DFT results

crystal	case	method	remark	change in oxygen K-edge X-ray absorption onset energy from that of the same atom without the defect [eV]	O K-edge absorption centroid shift relative to the same atom without the defect [eV]
amorphous form of In2O3	O atom (neighbours In at 2.16 Å (which has 5 O), In at 2.20 Å (5 O), In at 2.22 Å (5 O), In at 2.28 Å (6 O); 2.6 Å from the defect) at an O vacancy (charge +2; the missing O was bonded to 3 In; nearest metals In at 2.2 Å, In at 2.6 Å, In at 2.7 Å, In at 3.4 Å and In at 3.7 Å)	r²SCAN with a full core hole	such values missed their lab check; a learned potential made the glass; includes a lasting rearrangement of the glass	-0.49	0.34
underdense amorphous InGaZnO4 of density 5.53 g/cm³	O atom (neighbours Ga at 1.87 Å (which has 4 O), Ga at 1.91 Å (3 O), In at 2.12 Å (5 O); 3.0 Å from the defect) at an O vacancy (charge 0; the missing O was bonded to 1 In, 1 Ga and 1 Zn; nearest metals Ga at 1.5 Å, Zn at 1.7 Å, In at 2.1 Å, Ga at 2.8 Å and Ga at 3.3 Å)	r²SCAN with half a core hole	such values missed their lab check; a learned potential made the glass	-0.47	-0.10
amorphous InGaZnO_x (In/Ga/Zn molar ratio 2/1/2)	O atom (neighbours Zn at 1.93 Å (which has 4 O), In at 2.09 Å (5 O), In at 2.14 Å (6 O); 2.01 Å from the defect) at an O vacancy (charge +2; the missing O was bonded to 2 In and 2 Zn; nearest metals Zn at 1.8 Å, In at 2.3 Å, Zn at 2.9 Å, In at 2.9 Å and Zn at 3.2 Å)	LAK with a full core hole on r²SCAN geometries	such values missed their lab check; a learned potential made the glass	-0.02	-0.20
amorphous In-Ga-Zn oxide (In:Ga:Zn = 2:1:1)	O atom (neighbours Ga at 1.92 Å (which has 5 O), In at 2.02 Å (5 O), In at 2.03 Å (6 O); 3.75 Å from the defect) at an O vacancy (charge 0; the missing O was bonded to 2 In, 1 Ga and 1 Zn; nearest metals Zn at 1.4 Å, In at 2.3 Å, In at 2.4 Å, Ga at 2.4 Å and Zn at 3.5 Å)	r²SCAN with a full core hole	such values missed their lab check; a learned potential made the glass; it may ionize in a larger cell	-0.37	0.42
amorphous InGaZnO_x (In/Ga/Zn molar ratio 3/1/1)	O atom (of a hydroxyl; neighbours In at 2.28 Å (which has 6 O), In at 2.30 Å (6 O), In at 2.31 Å (6 O); H at 0.977 Å; 0.98 Å from the defect) at interstitial H (charge +1; as a hydroxyl; nearest metals In at 2.6 Å, Zn at 2.7 Å, In at 2.7 Å, Ga at 2.7 Å and In at 2.8 Å)	LAK with a full core hole on r²SCAN geometries	such values missed their lab check; a learned potential made the glass	1.73	0.72
amorphous ternary oxide containing indium and zinc in a mole ratio of 1 to 3	O atom (neighbours Zn at 2.05 Å (which has 4 O), Zn at 2.05 Å (4 O), Zn at 2.13 Å (3 O), In at 2.16 Å (5 O); 1.91 Å from the defect) at an O vacancy (charge 0; the missing O was bonded to 1 In and 3 Zn; nearest metals Zn at 1.4 Å, Zn at 1.8 Å, In at 2.0 Å, Zn at 2.5 Å and Zn at 3.1 Å)	r²SCAN with half a core hole	such values missed their lab check; a learned potential made the glass; the structure isn't a minimum in HSE06	-1.02	-0.29
amorphous InGaZnO_x (In/Ga/Zn molar ratio 1/2/1)	O atom (neighbours Ga at 1.86 Å (which has 5 O), Zn at 1.91 Å (4 O), In at 2.06 Å (5 O); 2.53 Å from the defect) at an O vacancy (charge +2; the missing O was bonded to 1 In and 2 Ga; nearest metals In at 1.8 Å, Ga at 1.9 Å, Ga at 2.2 Å, Ga at 3.5 Å and Zn at 3.7 Å)	LAK with a full core hole on r²SCAN geometries	such values missed their lab check; a learned potential made the glass; includes a lasting rearrangement of the glass	-0.89	0.82
amorphous InGaZnO_x (In/Ga/Zn molar ratio 5/1/3)	O atom (neighbours Ga at 1.84 Å (which has 4 O), Ga at 1.91 Å (3 O), In at 2.16 Å (6 O); 3.09 Å from the defect) at an O vacancy (charge 0; the missing O was bonded to 2 In, 1 Ga and 1 Zn; nearest metals Ga at 1.7 Å, Zn at 1.7 Å, In at 2.5 Å, In at 3.0 Å and Ga at 3.5 Å)	r²SCAN with a full core hole	such values missed their lab check; a learned potential made the glass	-0.20	0.04
amorphous In-Ga-Zn oxide (In:Ga:Zn = 1:3:2)	O atom (neighbours Ga at 1.85 Å (which has 4 O), Ga at 1.85 Å (4 O), Zn at 1.89 Å (3 O); 2.84 Å from the defect) at an O vacancy (charge 0; the missing O was bonded to 2 Ga and 1 Zn; nearest metals Ga at 1.5 Å, Ga at 1.8 Å, Zn at 2.7 Å, Ga at 3.4 Å and Zn at 3.5 Å)	LAK with a full core hole on r²SCAN geometries	such values missed their lab check; a learned potential made the glass	0.36	0.11
amorphous InGaZnO_x (In/Ga/Zn molar ratio 3/1/2)	O atom (of a hydroxyl; neighbours Zn at 2.07 Å (which has 4 O), In at 2.12 Å (5 O); H at 0.981 Å; 0.98 Å from the defect) at interstitial H (charge +1; as a hydroxyl; nearest metals Zn at 2.4 Å, In at 2.7 Å, In at 2.7 Å, In at 2.7 Å and Ga at 3.4 Å)	LAK with a full core hole on r²SCAN geometries	such values missed their lab check; a learned potential made the glass	2.37	1.20
amorphous ternary oxide containing indium and gallium in a mole ratio of 1 to 1	O atom (neighbours Ga at 1.84 Å (which has 4 O), Ga at 2.01 Å (5 O), In at 2.08 Å (6 O); 2.77 Å from the defect) at an O vacancy (charge +2; the missing O was bonded to 2 In and 1 Ga; nearest metals In at 2.1 Å, In at 2.4 Å, Ga at 2.6 Å, Ga at 3.6 Å and In at 3.7 Å)	r²SCAN with a full core hole	such values missed their lab check; a learned potential made the glass; includes a lasting rearrangement of the glass	-0.56	-0.11
amorphous form of Ga2O3	O atom (neighbours Ga at 1.87 Å (which has 4 O), Ga at 1.88 Å (5 O), Ga at 1.89 Å (4 O); 2.4 Å from the defect) at an O vacancy (charge 0; the missing O was bonded to 4 Ga; nearest metals Ga at 1.5 Å, Ga at 1.8 Å, Ga at 2.3 Å, Ga at 2.3 Å and Ga at 3.4 Å)	r²SCAN with half a core hole	such values missed their lab check; a learned potential made the glass	-0.09	-0.31
amorphous InGaZnO_x (In/Ga/Zn molar ratio 1/1/2)	O atom (of a hydroxyl; neighbours Ga at 1.95 Å (which has 4 O), Zn at 2.01 Å (4 O), In at 2.35 Å (5 O); H at 0.981 Å; 0.98 Å from the defect) at interstitial H (charge +1; as a hydroxyl; nearest metals Ga at 2.5 Å, Zn at 2.6 Å, Zn at 2.6 Å, Ga at 2.7 Å and In at 2.7 Å)	r²SCAN with a full core hole	such values missed their lab check; a learned potential made the glass	2.23	0.84